First-principles data

crystal	space group	theory	remark	result
VSe$_{2}$ (vanadium(IV) selenide)	R3m	DFT (LDA)	-	lowest optical phonon frequency at Γ (imaginary shown as negative) 132.8 cm^-1
CsKNaP	P-3m1	r2SCAN+D3(BJ)	doubtful: it includes the strain energy of another functional's geometry	enthalpy of formation -0.40 eV atom⁻¹